{"compound": "clean Ru(0001) surface", "system": "reaction Hf(MeCp)2Me(OMe) → C14H19HfO* + H* (by C-H scission; Hf(MeCp)2Me(OMe) = methoxo(methyl)bis(methylcyclopentadienyl)hafnium) at a full inhibitor layer of aniline (bound by aniline → C6H6N* + ½ H2; 1.9 per nm²), A = 1.57 nm², P = 10 Pa", "method": "transition-state theory on r2SCAN+rVV10", "remark": "not checked against measurements; assumes that the H is carried off; with estimated vibrations", "log10 of the net rate per site in s⁻¹, ignoring competing reactions (150 °C)": 3.9, "log10 of the net rate per site in s⁻¹, ignoring competing reactions (250 °C)": 2.6, "log10 of the net rate per site in s⁻¹, ignoring competing reactions (350 °C)": 1.5}
{"compound": "wurtzite-type CoO(0001) surface with a bridging OH coverage of 5.7 nm⁻² (model of the native oxide of Co)", "system": "reaction Ru(tmm)(CO)3 → C7H5O3Ru* + H* (by C-H scission, and then H2O leaves to the gas, taking the surface's OH with it; Ru(tmm)(CO)3 = tricarbonyl(trimethylenemethane)ruthenium), A = 1.40 nm², P = 10 Pa", "method": "transition-state theory on r2SCAN+rVV10", "remark": "this method missed its lab check on sticking probabilities; a lower path may exist; an upper limit; with estimated vibrations", "log10 of the net rate per site in s⁻¹, ignoring competing reactions (150 °C)": -9.8, "log10 of the net rate per site in s⁻¹, ignoring competing reactions (250 °C)": -7.4, "log10 of the net rate per site in s⁻¹, ignoring competing reactions (350 °C)": -5.7, "log10 of the net rate per site in s⁻¹, ignoring competing reactions (450 °C)": -4.5}
{"compound": "TiN(111) with a full monolayer of O at the next-layer N lattice sites and 1/3 ML H bonded to O", "system": "reaction O-H* + Hf(NMe2)4 → O-Hf(NMe2)3* + HNMe2 (with further changes of bonds; Hf(NMe2)4 = tetrakis(dimethylamido)hafnium), A = 0.93 nm², P = 10 Pa", "method": "transition-state theory on r2SCAN+rVV10", "remark": "this method missed its lab check on sticking probabilities; a lower, reacted state exists; an upper limit; no saddle was found; other bonds change too", "log10 of the net rate per site in s⁻¹, ignoring competing reactions (150 °C)": 4.1, "log10 of the net rate per site in s⁻¹, ignoring competing reactions (250 °C)": 4.1, "log10 of the net rate per site in s⁻¹, ignoring competing reactions (350 °C)": 4.0, "log10 of the net rate per site in s⁻¹, ignoring competing reactions (450 °C)": 4.0}
{"compound": "amorphous Ta2O5 with 4.7 OH/nm²", "system": "reaction [C4H9S]* + HfCl4 → Cl* + [C4H9S]HfCl3 at a full inhibitor layer of butanethiol (bound by BuSH + OH* → C4H9S* + H2O; 3.1 per nm²), A = 1.27 nm², P = 10 Pa", "method": "transition-state theory on rev-vdW-DF2//r2SCAN+rVV10", "remark": "not checked against measurements; a lower path may exist; from a constrained structure, not a true saddle; in the adsorbed product the ligand only bridges to the surface; one patch of a glass that a learned potential made; the product can fall back, so it assumes a further step that takes 1 s; the products lie above the transition state; the slab has a lower form; the top may be a constrained point on the way into the layer; with estimated vibrations", "log10 of the net rate per site in s⁻¹, ignoring competing reactions (150 °C)": -3.2, "log10 of the net rate per site in s⁻¹, ignoring competing reactions (250 °C)": -0.9, "log10 of the net rate per site in s⁻¹, ignoring competing reactions (350 °C)": 0.2}